{"formula": "ZrSnTe₄", "sg": "P3̄m1, no. 164", "case": "+0.5% (0001) biaxial strain", "xc": "rVV10", "electronic density of states near the Fermi level (within about 0.2 eV) [states/eV per atom]": 0.396}
{"formula": "Ni₂Cu₃", "sg": "I4/mmm, no. 139", "case": "uniaxially strained by +1% along [110]", "xc": "GGA-PBE", "remark": "doubtful", "electronic density of states near the Fermi level (within about 0.2 eV) [states/eV per atom]": 0.817}